Calculated properties

Formula & Space group & Case & Theory & Remark & Result \\
\hline
ordered Hf0.5Zr0.5O2 & Pc & F(O) center, polar orthorhombic phase, Hf and Zr in alternate (001) planes, charge +1, on the O site with 2 Hf at 2.04 to 2.13 Å and 1 Zr at 2.17 Å, atom: Zr with 6 O at 2.03 to 2.25 Å and 1 F at 2.32 Å, 2.3 Å from the defect & PBEsol ΔSCF on r²SCAN geometries & such values missed their lab check, which had only other elements & Zr 3d XPS chemical shift relative to the defect-free host 0.27 eV \\
orthorhombic Hf0.5Zr0.5O2(100)/amorphous SiO2 stack & - & Zr atom (bonded to 6 O at 2.00 to 2.23 Å; 1.2 Å into the orthorhombic Hf0.5Zr0.5O2 from the interface) in a stack & PBEsol ΔSCF on HSE06 geometries & atoms' shifts narrowly missed their lab check; one small model of the interface; the alloy is an ordered stand-in & Zr 3d binding energy minus its mean value inside the orthorhombic Hf0.5Zr0.5O2 -0.21 eV; initial-state part of the Zr 3d shift (relative to the mean line inside the orthorhombic Hf0.5Zr0.5O2) -0.44 eV; final-state (screening) part of the Zr 3d shift (relative to the mean line inside the orthorhombic Hf0.5Zr0.5O2) 0.23 eV \\